First-principles data

[r²SCAN] Ra2YAuO6 in Fm-3m: V/N = 15.2 Å3/atom